First-principles data

Compound & System & Theory & Remark & in-plane 2D polarization [pC/m] & Metal-ion effective charge averaged over its polar off-centering [e] \\
\hline
monolayer SnS in the SnS-type structure & subjected to -2% biaxial strain, after structural optimization of a polar input geometry & HSE06 on r2SCAN+rVV10 geometries & not checked against measurements & 321 & 4.5 \\